Compound	Symmetry	Theory	Calculated bandgap [eV]
Zn2GeSiN4	P21	r2SCAN	3.15
Cu16Cd7NiSn8S32	Fmm2	r²SCANh	1.07
Ba2ZnO3	C2/c, monoclinic	HSE06	4.41
PtSiSb	Pbca	G0W0 with spin-orbit coupling	0.36